At the DFT-r2SCAN level, the rearranged defect originating from C_Ca in Al4Ca [I4/mmm, tetragonal] (remark: not checked against measurements; a host atom left its site as it relaxed; may depend on the cell's size) shows a defect formation energy relative to the lowest-energy C site at the Al-rich limit where a native defect becomes spontaneous of 0.44 eV, a defect formation energy relative to the lowest-energy C site at the Ca-rich limit where a native defect becomes spontaneous of 3.57 eV and a relative formation energy of C (most stable site = 0) at chemical potentials midway between the two limits of 1.88 eV.